Compound  System  Theory  ΔE(S = 2 → S = 1) [kJ/mol]  ΔE(S = 2 → S = 0) [kJ/mol]
gaseous Fe(hfac)2(thf)2  from the crystal with space group Pna21, 8 formula units per primitive cell  r2SCAN on an unrelaxed geometry taken from a crystal  113  140